Computed values

## H-covered Si(001)-2×1, strained by +3.0% in its plane, reaction C (second layer) + Si (top layer) → C (top layer) + Si (second layer) (direct exchange between the top two layers; the two bonded atoms swap places directly, with no adatom or vacancy to help), 2.51 nm² cell
r²SCAN+rVV10 results
ZPE contribution to the reaction energy ΔE: 0.09 eV

## clean Si(001)-2×1, reaction SiH3Cl(g) → SiH3* + Cl* (dissociative adsorption; the two halves go to facing atoms of two dimer rows) at whichever two nearby dimer atoms give the lowest path (bare Si and bare Si), 2.36 nm² cell
r²SCAN+rVV10 results
remark: a state with two lone dangling bonds may have a lower, spin-polarized form
zero-point vibrational energy (ZPVE) correction to the reaction energy of the product relative to the separated reactants: 0.03 eV

## Ti(0001) with a terrace I coverage of 0.8 nm⁻², etch step *TiI + *I → TiI2(g) (the Ti is an adatom, and takes I from the terrace), 1.19 nm² cell
r²SCAN+rVV10 results
remark: r2SCAN+rVV10's magnetism here may be an artefact; the open-shell product is less sure
ZPE correction to ΔEr to the separated products: -0.03 eV

## hydroxylated bixbyite In2O3(111), with 3.4 bridging OH per nm², reaction O-H* + HfCl4 → O-HfCl3* + HCl (first ligand exchange), 1.78 nm² cell
r²SCAN+rVV10 results
remark: other bonds change too
zero-point vibrational energy (ZPVE) correction to the reaction energy between separated reactants and separated products: -0.10 eV

## amorphous AlN, reaction Al-N + H2 → Al-H + H-N of one molecule with one Al-N bond, at one 1.9 Å bond picked as typical, with the attacked Al bonded to 4 N, and the leaving N to 4 Al at angles of 112°, 116° and 121° to the bond
r²SCAN+rVV10 results
remark: a learned potential made the glass; other bonds change too; the attacked bond doesn't fully break
zero-point energy correction to the reaction energy (relative to the free gas and the empty glass): 0.25 eV

## Ru(0001) with 1.0 F per nm² on its terrace, etch step *RuO2 + *F → RuO2F(g) (the Ru is an adatom, and takes F from the terrace), 1.01 nm² cell
r²SCAN+rVV10 results
remark: the open-shell product is less sure
ZPE correction to ΔEr to the separated products: -0.02 eV

## glassy Zr2Al2O7, reaction Al-O + HF → Al-F + H-O of one molecule with one Al-O bond, at one 2 Å bond picked as typical, with the attacked Al bonded to 6 O, and the leaving O to 2 Al and 1 Zr at angles of 98° and 126° to the bond
r²SCAN+rVV10 results
remark: a learned potential made the glass; other bonds change too; the molecule falls apart with no barrier
zero-point energy correction to the reaction energy (relative to the free gas and the empty glass): 0.14 eV

## Si40O40N18C10H14 model of amorphous SiOCN with 11 at.% hydrogen, reaction Si-N + HF → Si-F + H-N of one molecule with one Si-N bond, at one 1.73 Å bond picked for a low transition state, with the attacked Si bonded to 2 O, 1 N and 1 C, and the leaving N to 3 Si at angles of 107° and 135° to the bond
r²SCAN+rVV10 results
remark: the glass is a bond-switching model; the attacked bond doesn't fully break
zero-point energy correction to the reaction energy (relative to the free gas and the empty glass): 0.14 eV

## W(110) with a terrace F coverage of 3.5 nm⁻², etch step *WF2 + *F → WF3(g) (the W is an adatom, and takes F from the terrace), 1.13 nm² cell
r²SCAN+rVV10 results
remark: the open-shell product is less sure
ZPE correction to ΔEr to the separated products: -0.04 eV

## amorphous hydrogenated silicon carbonitride (a-SiCN:H) containing 39 at.% hydrogen (Si36N22C28H54 model), reaction Si-N + HCl → Si-Cl + H-N of one molecule with one Si-N bond, at one 1.77 Å bond picked as typical, with the attacked Si bonded to 3 N and 1 C, and the leaving N to 3 Si at angles of 118° and 122° to the bond
r²SCAN+rVV10 results
remark: the glass is a bond-switching model
zero-point energy correction to the reaction energy (relative to the free gas and the empty glass): 0.16 eV

## OH-covered a-SiO2 with 4.1 OH nm⁻², reaction O-H* + O-Ru(C5H5)* → (O)2Ru* + CpH (later ligand exchange; following O-H* + RuCp2 → O-Ru(C5H5)* + CpH; the grafted Ru is bonded to one O and one OH of the surface), 1.45 nm² cell
r²SCAN+rVV10 results
remark: may be largely strain; one patch of a glass that a learned potential made
ZPE correction to the reaction energy, with separated products as the final state: -0.09 eV

## β-ZrF4(100) + 1 ZrF4 unit, ligand transfer F* + Al(CH3)3 → CH3* + AlF(CH3)2, which hands CH3 to the added Zr atom (originally bonded to 6 F), 1.54 nm² cell
r²SCAN+rVV10 results
remark: the product has a lower form
zero-point vibrational energy correction to the overall reaction energy, separated reactants to separated products: 0.00 eV

## H-covered diamond(001)-2×1, reaction H* + H* → H2(g) (recombinative desorption) at the two atoms of one dimer (C-H and C-H), 1.01 nm² cell
r²SCAN+rVV10 results
ZPE correction to the reaction energy, with separated products as the final state: -0.38 eV

## amorphous Si3N4 surface with 4.3 F/nm² and 4.3 NH/nm², etch step (*N)SiF3 + COF2(g) → *N(COF) + SiF4(g) (COF2 breaking the last Si-N back bond; once the site has reacted with 2 HF), at the Si that starts bonded to F at 1.57, F at 1.58, F at 1.58 and N at 1.67 Å, whose 1.67 Å bond breaks, 1.16 nm² cell
r²SCAN+rVV10 results
remark: its edge-sharing tetrahedra may be unusually reactive; one patch of a glass that a learned potential made; one site of one small amorphous model; the surface is metastable, as it has a lower form
zero-point contribution to ΔE_rxn from separated reactants to separated products: 0.00 eV

## monolayer MoS2, with one top S in 16 missing, etch step F2(g) → F (on 1 S) + F (on 3 Mo) (F2 breaking its F-F bond), 1.40 nm² cell
r²SCAN+rVV10 results
change in zero-point energy from the separated reactants to the product: 0.03 eV

## clean Si(001)-(2×1) surface, reaction SiH4(g) → SiH3* + H* (dissociative adsorption; SiH3 goes to the Ge atom and H to the Si atom) at neighbouring atoms of two dimers in one row (bare Si and bare Ge), 2.36 nm² cell
r²SCAN+rVV10 results
remark: a state with two lone dangling bonds may have a lower, spin-polarized form
zero-point vibrational energy (ZPVE) correction to the reaction energy of the product relative to the separated reactants: 0.05 eV